DFT results

With rev-vdW-DF2, we obtain for In4C2Ge in R3m (at 4 GPa) (remark: doubtful: the average over energy may be far from the value at the Fermi level itself, and can even change the other way) a density of electronic states g(E) within roughly 0.2 eV on either side of the Fermi level of 0.343 states/eV per atom.

Calculations on BaPbSn2O6 in Pmm2 (+2% biaxial strain in the (100) plane) with DFT (PBE) yield a conduction-band effective mass of 0.21 m₀.

Calculations on ScCu2GaO4 in P-3m1 with DFT (PBE) yield a Voigt–Reuss–Hill shear modulus of 49.83 GPa, an aggregate Young's modulus Y (VRH) of 133.6 GPa, an elastic tensor component C11 of 200.4 GPa, an elastic tensor component C12 of 74.16 GPa and an elastic tensor component C13 of 94.55 GPa.

With PET-MAD-S 1.6 (machine-learned potential), we obtain for TiTaAl6 in P4/mmm (+0.5% biaxial strain in the (001) plane) a mean atomic volume of 15.7 Å³ per atom.